First-principles data

Crystal & Space group & System & Functional & Remark & Energy of the overall reaction per atom removed [eV] \\
\hline
SrF$_{2}$(111) facet & - & reaction Sr* + 2 F* + NH3(g) → Sr vacancy + SrF(NH2)(g) + HF(g) at a top Sr atom (originally bonded to 7 F), A = 1.29 nm² per surface cell & rev-vdW-DF2//r²SCAN+rVV10 & r2SCAN+rVV10 missed its lab check on which materials etch & 7.86 \\
fluorinated ($\bar{1}$11)-oriented slab of monoclinic HfO$_{2}$ with 18.3 × 10¹⁴ fluorine atoms per cm² & - & reaction Hf* + 4 F* + 4 Sn(acac)2(g) → Hf vacancy + Hf(acac)4(g) + 4 SnF(acac)(g) at a top Hf atom (originally bonded to 6 F; already out on the surface, 6.3 Å from its lattice site), on a reconstructed surface, cell area 1.31 nm² & RPBE//r²SCAN+rVV10 & r2SCAN+rVV10 missed its lab check on which materials etch; the surface has many rebuilt forms, and lower ones may exist; the surface is metastable, as it has a lower form & 0.53 \\
bulk solid ScF$_{3}$ & Pm-3m & etch reaction ScF3(s) + 2 Hdmae(g) → ScF(dmae)2(g) + 2 HF(g) (dmae = 2-dimethylaminoethoxide) & r²SCAN+rVV10 & - & 3.14 \\
amorphous-state ZrF$_{4}$ & - & reaction Zr* + 4 F* + SiBr4(g) → Zr vacancy + ZrF3Br(g) + SiFBr3(g) at a top Zr atom (originally bonded to 6 F), A = 1.39 nm² per surface cell & RPBE//r²SCAN+rVV10 & r2SCAN+rVV10 missed its lab check on which materials etch; one site of one small amorphous model & 1.11 \\
ZnCl$_{2}$(100) (δ polymorph) & - & reaction Zn* + 2 Cl* + Htfac(g) → Zn vacancy + ZnCl(tfac)(g) + HCl(g) (tfac = trifluoroacetylacetonate) at a top Zn atom (originally bonded to 4 Cl), A = 1.82 nm² per surface cell & HSE06-D3(BJ)//r²SCAN+rVV10 & r2SCAN+rVV10 missed its lab check on which materials etch & 2.80 \\
ZnF$_{2}$(110) facet & - & reaction Zn* + 2 F* + 2 CH3CN(g) → Zn vacancy + ZnF2(CH3CN)2(g) at a top Zn atom (originally bonded to 5 F), A = 1.65 nm² per surface cell & ωB97M-V//r²SCAN+rVV10 & not checked against measurements & 2.74 \\
HfF$_{4}$($\bar{1}$11) facet & - & reaction Hf* + 4 F* + Zn(C2H5)2(g) → Hf vacancy + HfF3(C2H5)(g) + ZnF(C2H5)(g) at a top Hf atom (originally bonded to 6 F), A = 1.78 nm² per surface cell & rev-vdW-DF2//r²SCAN+rVV10 & r2SCAN+rVV10 missed its lab check on which materials etch & 3.35 \\
bulk solid Y$_{2}$O$_{3}$ & Ia-3 & etch reaction 1/2 Y2O3(s) + 3 HCl(g) + CH3CN(g) → YCl3(CH3CN)(g) + 1.5 H2O(g) & r²SCAN+rVV10 & - & -0.16 \\